DFT results

According to DFT-r2SCAN, ZnBe3O4 [I-42m] has a formation energy of -2.56 eV/atom.

According to DFT-r2SCAN, ZrNb4Al2C3 [R-3m] has a bulk modulus of 190 GPa.

According to r²SCAN+rVV10, KCl(100) (Fm-3m)/SnF3(100) (Fm-3m) has a work of separation of 0.259 J/m², a shortest distance across of 2.54 Å and an interface dipole of -1.08 eV.

At the r²SCAN+rVV10 level, SrMg(100) (Pm-3m)/BeO(10-10) (P63mc) shows a shortest distance across of 2.48 Å and an interface dipole of 0.149 eV.

According to r²SCAN+rVV10, Fm-3m YH2(110) on Fm-3m MgO(100) (remark: this method failed a lab check: work of separation) has a work of separation of 0.824 J/m².

At the HSE06 + SOC level, a GaN/In0.375Ga0.625N heterostructure, strained to In0.25Ga0.75N (10−10) shows an electron barrier from the first layer into the second of -0.673 eV, a calculated first layer's gap of 2.73 eV and a calculated second layer's gap of 1.94 eV.

According to an estimate of the branch point (r²SCAN), Tl2Ge2O7 [P21/c] has a height of the branch point above the valence-band top of 2.71 eV.

According to HSE06 + SOC, an In0.375Ga0.625As/In0.375Al0.625P heterostructure, strained to In0.125Ga0.875As (001) has an electron barrier from the first layer into the second of 0.408 eV, a hole barrier from the first layer into the second of 0.840 eV, a calculated first layer's gap of 0.792 eV and a calculated second layer's gap of 2.04 eV.